r²SCAN+rVV10 gives the lithium silver antimonide Li2AgSb (F-43m, #216) a mass density of 5.67 g cm⁻³, an energy above the convex hull of competing phases of 2 meV per atom and a cohesive energy of 2.79 eV/atom.
r²SCAN+rVV10 predicts that Rb2TiI6 (P-3m1) has a mass density of 4.57 g cm⁻³, an energy above the convex hull of competing phases of 23 meV per atom and a cohesive energy of 2.94 eV/atom.
r²SCAN+U predicts that ZnMnSi2O6 (C2/c, #15) has a maximum spin polarization of the current over all directions of 0.0 %, a maximum altermagnetic spin splitting of 0.00 eV and a mean altermagnetic spin-splitting energy ⟨ΔE⟩ of 0.000 eV.
r²SCAN predicts that the iron vanadium selenide FeV2Se4 (Cmmm, #65) has a ΔH_f of -0.68 eV/atom.
an optimally tuned hybrid (PBE-based, with a spin-orbit correction) gives PbLu2O4 (Cmcm) a computed difference between the minimum direct gap and the fundamental gap with the optimally tuned hybrid functional of 0.00 eV.
r²SCAN+rVV10 gives CsNdMo2O8 (Pccm) (remark: 4f moments left out) a net spin moment of 0.00 μB/atom.
r²SCAN+U gives double perovskite Ca2FeOsO6 a volume per atom of 11.4 Å³/atom.
an independent-particle absorption spectrum (r²SCAN, shifted to HSE06's gap) gives the strontium mercury oxide SrHgO2 (C2/c, #15) (gap: HSE06, wavelength: 589, thickness: 500) an Abbe number (ν_d) of 27.6.
r²SCANh gives Mg5SeS4 (R-3m, #166) a computed lowest direct bandgap of 4.24 eV, a mass density of 3.01 g cm⁻³ and an energy above the convex hull of competing phases of 11 meV per atom.
r²SCAN+U fit to orders predicts that the potassium iron fluoride KFeF3 (Cmmm, #65) has a magnon bandwidth from energy mapping of 21 meV, a Curie-Weiss temperature from energy mapping of -174 K, a magnon speed from a fit to the energies of magnetic configurations of 7.7 km/s and a mean-field Néel temperature T_N from energy mapping of 162 K.
r²SCAN gives Na5Mn5P4N (Pmmn) a volume per atom of 17.8 Å³/atom.
GGA-PBE predicts that the gadolinium beryllium boride Gd2BeB7 (Pmc21, #26) has a mass density of 6.06 g cm⁻³, an energy above the convex hull of competing phases of 68 meV per atom, a cohesive energy of 5.96 eV/atom and a D(E_F) of 0.15 per eV per atom.